crystal & case & theory & remark & shortest bond from adsorbate O to surface Ti [Å] & shortest bond from adsorbate C to surface Ti [Å] & largest change in C-O bond length on adsorption [Å] & largest change in C-H bond length on adsorption [Å] & largest change in C-C bond length on adsorption [Å] \\
\hline
acetic acid adsorbed on bare TiN(111), ending in Ti & coverage 1.08 per nm², intact & r2SCAN+rVV10 & the slab's magnetism is unchecked; the slab's magnetism is probably much exaggerated; at best metastable, as a reacted form is lower in r2SCAN+rVV10 & 2.05 & 2.14 & 0.218 & 0.014 & -0.009 \\